Calculated properties

HSE12 predicts that the (11-20) facet of HgSnS (P3m1, #156) (7.9 Å thick film) has a theoretical Eg of 1.72 eV.
DFT-HSE06 predicts that the (010) facet of SnBiSe₃ (P2₁/m, #11) (6.0 Å thick film) has a theoretical Eg of 0.00 eV.
DFT-HSE06 gives Mg₅Hf₃ (P4/mmm, #123) a theoretical Eg of 0.00 eV.
N12-SX predicts that the (100) surface of PoGa2Se4 (I4/m) (11.3 Å film) has a theoretical Eg of 1.81 eV.
DFT-HSE06 gives Rh₃CoGa₄ (P4/mmm, #123) a theoretical Eg of 0.00 eV.
DFT-HSE06 predicts that a sheet of Zr2WTiTe8 (C2/m) (2 layers) has a theoretical Eg of 0.00 eV.
WC predicts that NaB6C (Amm2) has a theoretical Eg of 1.51 eV.
DFT (LDA) predicts that the (010) facet of RbO₂ (C2/c, #15) (6.8 Å thick film) has a theoretical Eg of 0.00 eV.
HISS gives the (001) facet of Cu₂ZrS₃ (C2/m, #12) (12.8 Å thick film) a theoretical Eg of 1.82 eV.
TASK gives SnS₂ (R-3m, #166) a theoretical Eg of 2.33 eV. Experimentally, SnS2 (P-3m1) has a band gap of 2.22 eV (single crystal, n-type, grown by chlorine vapor transport).
DFT-HSE06 predicts that the (001) facet of celestine (SrSO₄) (Pnma, #62) (3.4 Å thick film) has a theoretical Eg of 6.02 eV.
GW (G0W0 from r²SCAN) predicts that the (100) facet of K₂SnBr₄ (C2/m, #12) (6.2 Å thick film) has a theoretical Eg of 5.13 eV.